Simulation summary

When Mo$_7$Ni (space group P2/m, no. 10) is calculated with r2SCAN, the calculated energy band gap is 0.00 eV.

When L12 VPd$_3$ (all spins aligned parallel) is calculated with LDA, the density of states within about 0.4 eV of the Fermi energy is 1.009 states/eV per atom, the spin polarization near the Fermi level is 73.89 % and the largest single-site spin moment (m$_{max}$) is 1.194 μB.

When ordered Mg$_{0.25}$Hg$_{0.75}$Se$_{0.5}$Te$_{0.5}$ (space group Cmm2, no. 35) is calculated with PET-MAD-S 1.6+D3(BJ) (machine-learned potential), the E$_{form}$ is -0.46 eV per atom.

When WV2SnS8 (space group P2/m) is calculated with BEEF-vdW (remark: doubtful: it relaxed to a cell whose proportions differ from the given one's by over 8%), the magnetic moment is 0.17 μB per atom.